Calculated properties

harmonic transition-state theory on rev-vdW-DF2 gives the reaction Ru(C2H5)Cp(CO)2* → Ru(C2H5)(CO)2* + (Cp)* on Ru(0001) (remark: this method missed its lab check on barriers; DFT didn't follow the whole path) a log10 of the forward rate constant in s⁻¹ (200 °C) of 8.0, a log10 of the forward rate constant in s⁻¹ (300 °C) of 8.9, a log10 of the forward rate constant in s⁻¹ (400 °C) of 9.6, a log10 of the backward rate constant in s⁻¹ (300 °C, per site at unit coverages) of -4.5 and a log10 of the reaction probability per collision from the gas (300 °C) of 0.0.
PBEsol predicts that the band of the scissor of SiH2 bonded to two Si (one mode per cell) at the reacting site after the step Si2H6(g) → Si2H5* + H* (at the two atoms of one dimer (bare Si and bare Si)) on (2×1) Si(001) with H termination everywhere else (2.4 nm² supercell) (remark: not checked against measurements; the product may have lower forms; rough, from few k-points) has an infrared intensity (per cell, summed over both in-plane directions) of 13 km/mol.
HSE06 gives H on O's site in tetragonal PbTiO3 [P4mm] (on the 1b site with 1 Ti neighbours at a mean 1.76 Å) (remark: this method missed its lab check on levels) a zero phonon line (hole capture at charge 0) of 2.33 eV, a relaxation energy (hole capture at charge 0) of 0.95 eV, a mean phonon energy (hole capture at charge 0) of 93 meV, a lower bound on the Huang Rhys factor (hole capture at charge 0) of 10.2, a classical barrier to nonradiative capture (hole capture at charge 0) of 0.50 eV and an emission peak if radiative (hole capture at charge 0) of 1.38 eV.
ωB97M-V//r²SCAN+rVV10 gives the reaction Zn* + F* + Ga(NMe2)3(g) → Zn(NMe2)* + GaF(NMe2)2(g) at a top Zn atom (originally bonded to 5 F) on (110)-oriented ZnF2 surface (surface unit cell of 1.65 nm²) (remark: not checked against measurements) a reaction energy of the ligand's uptake of 0.24 eV.
transition-state theory on HSE06-D3(BJ)//r²SCAN+rVV10 gives the reaction O-H* + Ru(tmm)(CO)3 → O-Ru(CO)3(tmm·H)* (Ru(tmm)(CO)3 = tricarbonyl(trimethylenemethane)ruthenium) at a full inhibitor layer of (tert-butyl)(dimethylamino)dimethylsilane (bound by SiMe2(tBu)(NMe2) + H* → SiC6H15* + C2H7N; 2.1 per nm²) on a-SiO2 with a surface OH coverage of 4.1 per nm² (1.45 nm² supercell, gas pressure 10 Pa) (remark: not checked against measurements; from a constrained structure, not a true saddle; one patch of a glass that a learned potential made; the product can fall back, so it assumes a further step that takes 1 s; the slab has a lower form; with estimated vibrations) a log10 of the net rate per site in s⁻¹, ignoring competing reactions (150 °C) of -20.5, a log10 of the net rate per site in s⁻¹, ignoring competing reactions (250 °C) of -19.3 and a log10 of the net rate per site in s⁻¹, ignoring competing reactions (350 °C) of -18.5.
PBEsol on r²SCAN+rVV10 geometries gives wurtzite AlN with a nitrogen vacancy at a 180° domain wall on the (21-30) plane (wall: IDB*, kink spacing: 2½ cells, step: motion of these kinks, biaxial strain normal to polar axis: +4%, defect charge: +1, wall area per defect: 83 Å²) (remark: not checked against measurements) a barrier for the same area of wall without the defect of 0.581 eV.
rev-vdW-DF2 gives CH3CH(CH3)CH3 adsorbed on the Mo/N-terminated (001) surface of β-Mo2N (remark: this method missed its lab check on binding energies) a harmonic free energy of adsorption at 10 Pa (200 °C) of 0.57 eV, a harmonic free energy of adsorption at 10 Pa (300 °C) of 0.80 eV and a harmonic free energy of adsorption at 10 Pa (400 °C) of 1.02 eV.
scalar-relativistic r²SCAN gives an isolated Cu⁰–Pb⁰ atom pair (vs. Ecm, classical scattering on the repulsive part of V(r), lowest state found) (remark: not checked against measurements) a momentum-transfer cross section (at 100 eV) of 4.71 Å², a momentum-transfer cross section (at 300 eV) of 3.07 Å², a momentum-transfer cross section (at 1000 eV) of 1.73 Å² and a momentum-transfer cross section (at 3000 eV) of 0.959 Å².
r²SCAN with HSE06 band edges predicts that interstitial Cl in alpha-Al2O3 [R-3c] (remark: a lower state may be missing; a further charge may be stable) has a highest stable charge of 3 e.
r²SCAN ΔSCF predicts that a Ga atom (neighbours O at 1.81, 1.85, 1.88 and 1.89 Å; nearest metal Ga at 3.00 Å; 2.45 Å from the defect) at an O vacancy (charge +2; the missing O was bonded to 2 Ga; nearest metals Ga at 2.4 Å, Ga at 2.7 Å, Ga at 3.0 Å, Ga at 3.3 Å and Ga at 3.5 Å) in glassy Ga2O3 (remark: not checked against measurements; a learned potential made the glass; without the cell's charged background, about 0.2 eV higher per unit of positive charge) has a core-level Ga 2p binding-energy shift (relative to its element's mean in the defect-free film) of 0.78 eV.
ωB97M-V//ωB97X-D3(BJ) gives the gas-phase ion-pair formation e⁻ + Si(OH)3(OMe) → Si(OH)2(OMe)⁺ + OH⁻ + e⁻ (remark: not checked against measurements) a thermochemical threshold energy at 0 K of 10.57 eV.
ωB97M-V//PBE0-D3(BJ) in PySCF predicts that the gas-phase reaction GeMe(OMe)3 → Ge(OMe)3 + Me has a bond dissociation enthalpy at 298 K of 346.2 kJ/mol.
ωB97M-V//ωB97X-D3(BJ) gives the gas-phase dissociation SiI(OMe)3⁺ → SiI(OMe)2 + OCH3⁺ (rearranged) (remark: not checked against measurements) a dissociation energy at 0 K of 3.38 eV.
ωB97M-V//ωB97X-D3(BJ) gives gaseous MoCp2(OH)⁺ (singlet, cation of: bis(cyclopentadienyl)(hydroxo)molybdenum) an electronic energy of the triplet relative to the singlet of 0.42 eV.
r²SCAN + Boltzmann transport with a constant mean free path predicts that hexagonal Laves phase Cr2Ta (relaxed using the r2SCAN functional) (remark: this method missed its lab check; the mean Hall coefficient's sign depends on the scattering that is assumed; the bands' parts of the mean Hall coefficient nearly cancel, so unequal scattering could change even its sign) has an ordinary weak-field Hall coefficient at 295 K (negative if electron-like) (field along a) of -0.310 ×10⁻¹⁰ m³/C, an ordinary weak-field Hall coefficient at 295 K (negative if electron-like) (field along c) of 0.430 ×10⁻¹⁰ m³/C and an ordinary weak-field Hall coefficient at 295 K (negative if electron-like) (averaged over directions) of -0.063 ×10⁻¹⁰ m³/C.
ωB97M-V//ωB97X-D3(BJ) predicts that gaseous WO2(NH2) (name: amidodioxotungsten) has a change in the cation's energy on relaxing from the neutral's geometry of -0.55 eV and a change in the anion's energy on relaxing from the neutral's geometry of -0.13 eV.